DFT results

PET-OMat-S (machine-learned potential) gives Cs4HfZrI12 in R-3m (-2% biaxial strain in the (10-10) plane) an E_strain of 1.912 meV per atom and an average of the two in-plane principal stresses (tension taken as positive) of -0.320 GPa.